First-principles data

rhombohedral Al7 As4 Sb3 [No. 146], [0001] axis strained by +2.4%, remaining dimensions unchanged by LAK → theoretical Eg^dir 2.254 eV
As4Se2S3 [C2/c], -1.2% uniaxial strain along [100] by revPBE0 → theoretical Eg^dir 2.256 eV, median photon energy of the optical transitions 5.585 eV
rhombohedral C1 N2 Zn1 [No. 166], +2% uniaxial strain parallel to [1-100] by vdW-DF2 → theoretical Eg^dir 2.998 eV
monoclinic C₆H₈O₅ [No. 13], under an applied pressure of 3 GPa by r2SCAN+D3(BJ) → theoretical Eg^dir 3.336 eV
rhombohedral As1 Ga4 In3 P6 [No. 160] by GW (G0W0@HSE06) → theoretical Eg^dir 1.766 eV
Bi1 I1 O1, two-dimensional structure by DFT-PBEsol → theoretical Eg^dir 1.965 eV
Li5AgS4 [C2/m] by r2SCANh → theoretical Eg^dir 1.526 eV, median photon energy of the optical transitions 2.754 eV
Ga4Al2P3As3 [Pm], +2.4% uniaxial strain along [100] by DFT (LDA) → theoretical Eg^dir 0.978 eV
monoclinic C₁₄H₂₄Ge₂ [No. 12] by HSE06+D3 → theoretical Eg^dir 5.813 eV
CsBaI3 [Cmcm] by PBEsol0 → theoretical Eg^dir 5.492 eV
SrO3 [P-421m] by DFT-r2SCAN → theoretical Eg^dir 2.921 eV
tetragonal Au1 C2 Na1 [No. 123], ε_biax = -1% in the (001) plane by DFT-PBEsol → theoretical Eg^dir 1.109 eV
orthorhombic As4 Cd5 P2 Rb2 Zn3 [No. 42], keeping the Cs₂Zn₃Cd₅P₂As₄ lattice by DFT-HSE06 → theoretical Eg^dir 0.946 eV
monoclinic ordered Sn₀.₂Ge₀.₈Te [No. 8] by PBE0@PBE (remark: doubtful) → theoretical Eg^dir 0.963 eV
monoclinic H₈NC₃Cl [No. 14], -1.2% uniaxial strain parallel to [010] by DFT-r2SCAN → theoretical Eg^dir 6.242 eV
orthorhombic B1 Ga1 N2 [No. 51] by PBE0@PBE → theoretical Eg^dir 4.391 eV